Computed values

Formula & System & Method & Remark & Result \\
\hline
monoclinic HfO$_2$(-111) hydroxylated to 2.3 OH/nm² at terminal sites and 2.3 OH/nm² at bridging sites & reaction Ru(EtCp)2 → Ru(EtCp)* + EtCp* (Ru(EtCp)2 = bis(ethylcyclopentadienyl)ruthenium), A = 1.31 nm², P = 10 Pa & transition-state theory on HSE06-D3(BJ)//r2SCAN+rVV10 & r2SCAN+rVV10 missed its lab check on sticking probabilities; with estimated vibrations & log10[k(250 °C)/s⁻¹] for the adsorbed precursor state reacting -13.6 \\
bare TiN(100) & tricarbonyl(trimethylenemethane)ruthenium adsorbed on a full inhibitor layer of CF3C2H4SH (bound by CF3C2H4SH → C3H4SF3* + ½ H2; 5.6 per nm²), 1.78 nm² cell, gas at 10 Pa & transition-state theory on r2SCAN+rVV10 & not checked against measurements; with estimated vibrations & log10 θ$_{eq}$ of the intact molecule at 250 °C, neglecting reactions -11.6 \\
W(110) (clean surface) & bis(acetylacetonato)dioxomolybdenum adsorbed on a full inhibitor layer of acetylacetone (enol) (bound by Hacac → C5H7O2* + ½ H2; 2.7 per nm²), surface cell area 1.48 nm² & r2SCAN+rVV10 & - & shortest O–H distance between the molecule and an inhibitor (O in the molecule, H in the inhibitor) 2.31 Å; Δz of the precursor's Mo from the undisturbed layer's top heavy atom, positive above it 2.7 Å; net molecular charge in the adsorbed state (Bader partitioning) -0.06 e \\